1. Mg–Te pair (neutral atoms, isolated), lowest-lying state found, classical elastic scattering, repulsive part of the interaction, vs. relative kinetic energy: scalar-relativistic CCSD(T) (remark: not checked against measurements) momentum-transfer cross section (at 100 eV) 3.83 Å², momentum-transfer cross section (at 300 eV) 2.29 Å², momentum-transfer cross section (at 1000 eV) 1.16 Å²